Computed values

Ta5N6(0001) contact on Te4O9(0001) by r²SCAN+rVV10 with HSE06 band edges (remark: this method failed a lab check: a barrier's change between two metals on one substrate) → barrier height ΦBn 0.405 eV, barrier height ΦBp 3.22 eV
Fm-3m Pd(100) on I4/mmm Ba2SnO4(001) by r²SCAN+rVV10 with HSE06 band edges (remark: this method failed a lab check: a barrier's change between two metals on one substrate) → barrier height ΦBn 1.90 eV, barrier height ΦBp 2.52 eV
TaAs2(10-1) contact on SrCaSn(001) by r²SCAN+rVV10 with HSE06 band edges (remark: this method failed a lab check: a barrier's change between two metals on one substrate) → barrier height ΦBn 0.603 eV, barrier height ΦBp 0.0165 eV
RuAl(110)/phosphorene monolayer contact by r²SCAN+rVV10 with HSE06 band edges (remark: the sheet didn't stay whole; this method failed a lab check: a barrier's change between two contacts, against spectra) → barrier height ΦBn 0.393 eV, barrier height ΦBp 1.12 eV